Calculated properties

We ran r²SCAN on r²SCAN+rVV10 geometries on reacted EtSH (split into C2H5S (on Hf) and H (on O)) on clean monoclinic HfO<sub>2</sub>(-111) surface (adsorbed at an areal density of 0.76/nm²) (remark: other products may be lower) and found that its E<sub>vac</sub>(with adsorbate) − E<sub>vac</sub>(without adsorbate) is -0.32 eV. When the adsorbed product of the step O-Hf(MeCp)2(OMe)* + NH3 → O-Hf(MeCp)2(NH2)* + MeOH (earlier: Hf(MeCp)2Me(OMe) binds at O-H and loses Me as CH4) on hydroxylated α-cristobalite SiO<sub>2</sub>(101) (single silanols, 4.9 OH/nm²) (adsorbed at an areal density of 0.61/nm²) is calculated with r²SCAN on r²SCAN+rVV10 geometries (remark: the product may have lower forms), the E<sub>vac</sub>(with adsorbate) − E<sub>vac</sub>(without adsorbate) is -0.89 eV. When reacted H2S (split into SH (on Zn) and H (on O)) on bare a-InGaZnO<sub>4</sub> (adsorbed at an areal density of 0.86/nm²) is calculated with r²SCAN on r²SCAN+rVV10 geometries (remark: one small patch, and a learned potential made the glass; other products may be lower), the E<sub>vac</sub>(with adsorbate) − E<sub>vac</sub>(without adsorbate) is -0.67 eV. We ran r²SCAN on r²SCAN+rVV10 geometries on intact adsorbed ZnMe2 on hydroxylated α-Al<sub>2</sub>O<sub>3</sub>(0001) surface with 15.3 bridging OH groups per nm² (adsorbed at an areal density of 0.73/nm²) and found that its E<sub>vac</sub>(with adsorbate) − E<sub>vac</sub>(without adsorbate) is 0.50 eV. When reacted TiI4 (split into I3Ti (on Si) and I (on Si)) on clean Si(100)-p(2×2) with buckled dimers (adsorbed at an areal density of 0.85/nm²) is calculated with r²SCAN on r²SCAN+rVV10 geometries (remark: other products may be lower), the E<sub>vac</sub>(with adsorbate) − E<sub>vac</sub>(without adsorbate) is -0.19 eV.